Q: What does first-order quasi-harmonic phonons in HSE06 (with r2SCAN's k-mesh correction) give for tetragonal VPrO$_4$ [No. 141]?
A: The mean atomic volume at 300 K from the HSE06 hybrid functional with lattice vibrations included is 14.88 A^3/atom and the fraction of the positive contribution to thermal expansion canceled by modes with negative Grüneisen parameters at 300 K (HSE06) is 17 %.

Q: What does first-order quasi-harmonic phonons in HSE06 (with r2SCAN's k-mesh correction) give for Hf2ZrSi2 [P4/mbm]?
A: The mean atomic volume at 300 K from the HSE06 hybrid functional with lattice vibrations included is 18.39 A^3/atom and the fraction of the positive contribution to thermal expansion canceled by modes with negative Grüneisen parameters at 300 K (HSE06) is 0.00 %.